DFT results

Calculations on a vacant O site (Va_{O}) in Ge(SO3)2 (P2_1/c, no. 14) (Wyck. 4e, frac. coords [0.28, 0.17, 0.97]) with r2SCAN with HSE06 band edges yield a (+2/+1) level relative to the valence band maximum of 1.15 eV, a (+2/+1) level's depth below the conduction band minimum of 3.92 eV, a (+1/0) level relative to the valence band maximum of 2.25 eV, a (+1/0) level's depth below the conduction band minimum of 2.82 eV, a (0/−1) level relative to the valence band maximum of 4.01 eV and a (0/−1) level's depth below the conduction band minimum of 1.06 eV.
Calculations on Ca on Hf's site next to interstitial Cu in monoclinic HfO2 (P21/c) with HSE06 yield a (−1/−3) level relative to the valence band maximum of 5.18 eV and a (−1/−3) level's depth below the conduction band minimum of 0.50 eV.
Calculations on N on Te's site in Zn2TeSe (P-4m2) with r2SCAN+rVV10 with HSE06 band edges yield a (0/−1) level relative to the valence band maximum of 0.07 eV and a (0/−1) level's depth below the conduction band minimum of 1.91 eV.
With PBE0, we obtain for the B–vacancy complex (B_{Si}–Va_{N}) in beta-trisilicon tetranitride (P6_3/m, no. 176) (remark: B_Si–v_N(-2) has rearranged away from the named sites) a (0/−2) level relative to the valence band maximum of 5.07 eV.
With HSE06, we obtain for O-site N (N_{O}) in alpha-aluminium oxide (R-3c, no. 167) a (0/−1) level relative to the valence band maximum of 2.94 eV and a (0/−1) level's depth below the conduction band minimum of 5.17 eV.
With r2SCAN with HSE06 band edges, we obtain for Tb-site Pr (Pr_{Tb}) in TbSF (P4/nmm, no. 129) (remark: 4f levels left out) a (+1/0) level relative to the valence band maximum of 0.05 eV and a (+1/0) level's depth below the conduction band minimum of 2.13 eV.
Calculations on a vacant F site (Va_{F}) in BaCuSeF (P4/nmm, no. 129) with HSE06 yield a (+1/0) level relative to the valence band maximum of 1.72 eV and a (+1/0) level's depth below the conduction band minimum of 0.83 eV.
Calculations on an interstitial H atom (H_{i}) in Ca3SbBO3 (P6_3/mmc, no. 194) with HSE06 yield a (+1/−1) level relative to the valence band maximum of 1.28 eV and a (+1/−1) level's depth below the conduction band minimum of 1.62 eV.